{"formula": "tetragonal tungsten bronze K₂LaNb₅O₁₅", "sg": "P4/mbm, no. 127", "case": "-2.4% isotropic strain within the (001) plane", "xc": "BEEF-vdW", "effective mass of electrons [m0]": 0.71}
{"formula": "PbZrP₂O₈", "sg": "C2/m, no. 12", "case": "at the lattice parameters of BaZrP₂O₈", "xc": "hybrid DFT (HSE06)", "remark": "doubtful", "effective mass of electrons [m0]": 1.17}
{"formula": "Al₇P₃As₃Sb", "sg": "Imm2, no. 44", "xc": "DFT (r2SCAN)", "remark": "doubtful", "effective mass of electrons [m0]": 0.52}
{"formula": "InYAl₂N₄", "sg": "P3m1, no. 156", "xc": "DFT-PBEsol", "effective mass of electrons [m0]": 0.21}
{"formula": "Bi₁₂HfO₂₀", "sg": "I23, no. 197", "xc": "DFT-PBEsol", "effective mass of electrons [m0]": 0.49}
{"formula": "GeH₂Br₂", "sg": "C2/m, no. 12", "case": "at the lattice parameters of GeH₂Cl₂", "xc": "MS2", "effective mass of electrons [m0]": 0.41}
{"formula": "C₇H₁₆F₃NO₃S", "sg": "P1̄, no. 2", "case": "at 1 gigapascals", "xc": "HSE06+D3", "effective mass of electrons [m0]": 1.09}
{"formula": "C4H10", "sg": "P21/c", "case": "-3.6% biaxial strain in the (001) plane, other dimensions held", "xc": "HSE06+D3", "remark": "doubtful: two programs disagree under rVV10", "effective mass of electrons [m0]": 1.98}
{"formula": "layered hexagonal MgMoN₂", "case": "+0.5% [112̄0] uniaxial strain", "xc": "GLLB-SC", "effective mass of electrons [m0]": 0.57}
{"formula": "C₆H₂B₂Cl₂S₄", "sg": "P1̄, no. 2", "case": "at 2 gigapascals", "xc": "optB88-vdW", "remark": "doubtful", "effective mass of electrons [m0]": 3.38}
{"formula": "NbSeSH", "sg": "R3m", "case": "-4.5% uniaxial strain along [11-20]", "xc": "DFT (r2SCAN)", "remark": "doubtful", "effective mass of electrons [m0]": 0.66}
{"formula": "Zn3SeTe2", "sg": "C222", "case": "+0.75% biaxial strain in the (001) plane", "xc": "DFT (r2SCAN)", "effective mass of electrons [m0]": 0.08}
{"formula": "BaSrCaPbSe₄", "sg": "P1, no. 1", "xc": "DFT-PBEsol", "remark": "doubtful: it relaxed to a cell whose proportions differ from the given one's by over 8%", "effective mass of electrons [m0]": 0.44}
{"formula": "cubic perovskite RbCaH₃", "case": "ε_biax = +2.4% in the (001) plane, all other strains zero", "xc": "hybrid DFT (HSE06)", "remark": "doubtful", "effective mass of electrons [m0]": 0.49}
{"formula": "HgSiCl₆", "sg": "R3̄, no. 148", "xc": "r2SCAN-L", "effective mass of electrons [m0]": 0.50}
{"formula": "ScInSi2O7", "sg": "Imma", "xc": "DFT (r2SCAN)", "effective mass of electrons [m0]": 0.49}
{"formula": "CaAl₂S₄", "sg": "I422, no. 97", "case": "-1.6% [100] uniaxial strain", "xc": "DFT-PBEsol", "effective mass of electrons [m0]": 0.47}
{"formula": "Cs₂LiFeCl₆", "sg": "Fm3̄m, no. 225", "xc": "DFT (LDA)", "remark": "not the ground state", "effective mass of electrons [m0]": 2.85}
{"formula": "SnS₂", "sg": "Fd3̄m, no. 227", "case": "shear strain of +2.4% between the [001] and [110] directions", "xc": "HLE16", "effective mass of electrons [m0]": 0.57}
{"formula": "AgBC₄P₄", "sg": "P4̄3m, no. 215", "xc": "hybrid DFT (HSE06)", "effective mass of electrons [m0]": 1.93}
{"formula": "PtSeO₄", "sg": "Cmcm, no. 63", "xc": "HISS", "effective mass of electrons [m0]": 0.49}
{"formula": "C₁₂H₁₆NiO₂S₈", "sg": "P1̄, no. 2", "case": "at 2 gigapascals", "xc": "HSE06+D3(BJ)", "effective mass of electrons [m0]": 1.69}
{"formula": "CSe2", "sg": "Pa-3", "case": "at 1.5 GPa", "xc": "r2SCAN+rVV10", "effective mass of electrons [m0]": 1.48}
{"formula": "Zr3Si5C8", "sg": "P3m1", "xc": "MGGAC", "effective mass of electrons [m0]": 0.94}